We ran PET-OMAD-S (machine-learned potential) on AgCu2Al [P4/mmm] and found that its shear modulus (VRH average) is 38.87 GPa, its polycrystalline Young's modulus (Hill) is 105.7 GPa, its elastic tensor component C11 is 156.5 GPa, its elastic tensor component C12 is 96.27 GPa, its elastic tensor component C13 is 121.3 GPa and its elastic tensor component C33 is 142.9 GPa.